First-principles data

When an O atom (bonded to 3 Ga; 3.99 Å from the defect) at interstitial H (charge -1; as a hydroxyl; nearest metals Ga at 2.3 Å, Ga at 2.3 Å, Zn at 3.0 Å, Ga at 3.0 Å and Ga at 3.1 Å) in non-crystalline Ga-Zn oxide of metal composition Ga:Zn = 5:1 is calculated with HSE06 on r2SCAN geometries (remark: such values missed their lab check; a learned potential made the glass; the structure isn't a minimum in HSE06; metals trap two of the electrons), the ¹⁷O quadrupole coupling constant (C_Q) is 4.20 MHz. When an O atom (bonded to 1 In and 2 Ga at 1.84 to 2.17 Å) in non-crystalline In-Ga oxide of metal composition In:Ga = 1:2 (undefected host, quenched structure no. 4) is calculated with LAK on r2SCAN geometries (remark: such values missed their lab check; a learned potential made the glass), the ¹⁷O quadrupole coupling constant (C_Q) is 5.74 MHz. When an O atom (bonded to 3 Ga at 1.86 to 1.94 Å) in non-crystalline In-Ga oxide of metal composition In:Ga = 1:5 (undefected host, quenched structure no. 3) is calculated with r2SCAN with semicore states (remark: such values missed their lab check; a learned potential made the glass), the ¹⁷O quadrupole coupling constant (C_Q) is 4.98 MHz. We ran HSE06 on r2SCAN geometries on an O atom (bonded to 2 Ga and 2 Zn; 2.78 Å from the defect) at interstitial H (charge -1; as H on metal; nearest metals Ga at 1.5 Å, Ga at 2.5 Å, Ga at 2.8 Å, Ga at 3.0 Å and Ga at 3.1 Å) in non-crystalline Ga-Zn oxide of metal composition Ga:Zn = 2:1 (remark: such values missed their lab check; a learned potential made the glass; usually not the lowest form at this charge) and found that its ¹⁷O quadrupole coupling constant (C_Q) is -4.43 MHz. When an O atom (bonded to 3 Ga at 1.88 to 1.97 Å) in non-crystalline Ga-Zn oxide of metal composition Ga:Zn = 1:1 (undefected host, quenched structure no. 8) is calculated with LAK on r2SCAN geometries (remark: such values missed their lab check; a learned potential made the glass), the ¹⁷O quadrupole coupling constant (C_Q) is 5.95 MHz. We ran HSE06 on r2SCAN geometries on an O atom (bonded to 1 In and 2 Ga; 3.48 Å from the defect) at an O vacancy holding one H (charge -1; as H on metal; the missing O was bonded to 2 In and 1 Ga; nearest metals Ga at 1.6 Å, In at 1.9 Å, In at 2.4 Å, In at 3.1 Å and Ga at 3.1 Å) in non-crystalline In-Ga oxide of metal composition In:Ga = 2:1 (remark: such values missed their lab check; a learned potential made the glass; metals trap two of the electrons, and in HSE06 such forms are almost never as stable as charge +1) and found that its ¹⁷O quadrupole coupling constant (C_Q) is 5.51 MHz. We ran LAK on r2SCAN geometries on an O atom (bonded to 1 In, 2 Ga and 1 Zn; 2.43 Å from the defect) at interstitial H (charge -1; as H on metal; nearest metals Ga at 1.7 Å, Ga at 1.8 Å, Ga at 2.6 Å, Zn at 2.7 Å and In at 3.1 Å) in amorphous InGaZnO_x (In/Ga/Zn molar ratio 1/4/1) (remark: such values missed their lab check; a learned potential made the glass; usually not the lowest form at this charge) and found that its ¹⁷O quadrupole coupling constant (C_Q) is -3.14 MHz.